Simulation summary

PBE gives HfFe₂BaO₆ [P4/mmm] a c13 of 82.53 GPa, a c33 of 288.1 GPa, a c44 of 75.38 GPa and a ν_VRH of 0.326.

WC predicts that Pd4Ni3 [R-3m] has a magnetization M of 0.50 Bohr magnetons per atom.

HSE06@PBE gives HfZrSi2O8 [Amm2] (at 1.5 GPa) a calculated minimum direct energy gap of 4.897 eV.

vdW-DF-cx predicts that ordered Si₂.₅Ge₀.₅N₄ [Pm] (biaxial ε∥ = +3%, (001) plane) has a calculated band gap of 3.35 eV.

PBE gives CuSrBaO₃ [Imm2] a near-Fermi-level density of states (DOS, window half-width ≈ 0.2 eV) of 0.112 states/eV per atom.

vdW-DF-cx predicts that ordered Cd₀.₅Zn₀.₅Se [R3m] (biaxial ε∥ = -1%, (0001) plane) has a volume of 25.1 Å³/atom.

PBE+D3(BJ) gives Zn₂As₂O₇ (zinc pyroarsenate) [C2/m] ((010) in-plane biaxial strain of +2.4%, no out-of-plane cell relaxation) an electron band mass of 0.26 m₀.

PET-MAD-S 1.6 (machine-learned potential) gives InGaN2 [P-4m2] a B0 of 161 GPa.

LDA gives chalcopyrite copper aluminum sulfide ([001] axis strained by +2%, remaining dimensions unchanged) an energy relative to the unstrained structure of 2.855 meV/atom and an axial stress under uniaxial loading (tensile positive) of 2.542 GPa.

WC predicts that Ga₂InScO₆ [R3] ((0001) in-plane biaxial strain of -1.5%, no out-of-plane cell relaxation) has a calculated minimum direct energy gap of 3.425 eV.

PET-OMat-S (machine-learned potential) gives ordered Tl₃Si₀.₅Ge₀.₅F₇ [Cmmm] (biaxial ε∥ = +2.4%, (100) plane) an energy relative to the unstrained structure of 2.884 meV/atom and an average in-plane normal stress (+ tensile, − compressive) of 1.016 GPa.

PBEsol gives YAl5N6 [P-3m1] (at 4 GPa) a calculated band gap of 0.17 eV.

r²SCAN gives PdCo₄Fe₅ [P4/m] (remark: doubtful: it includes the strain energy of another functional's geometry) an enthalpy of formation of -0.14 eV atom⁻¹.

spline MEAM (force field) gives hexagonal diamond Si [P63/mmc] (+1% biaxial strain in the (10-10) plane, other dimensions held) an energy relative to the unstrained structure of 3.372 meV/atom and an average in-plane normal stress (+ tensile, − compressive) of 2.703 GPa.

r²SCAN gives SnGeSi₁₀ [Cm] ((100) in-plane biaxial strain of -3%, no out-of-plane cell relaxation) a calculated band gap of 0.47 eV.

PBE predicts that Al₅Cu₃ [Pm] (biaxial ε∥ = -2.4%, (001) plane) has a volume of 14.2 Å³/atom.